Al7BN8 (Cm), interstitial Ti, an ordered alloy; r²SCAN; minimum Ti–N interatomic distance in charge state +4: 1.79 Å; minimum Ti–B interatomic distance in charge state 0: 1.90 Å; minimum Ti–B interatomic distance in charge state -1: 1.87 Å; minimum Ti–B interatomic distance in charge state -2: 1.86 Å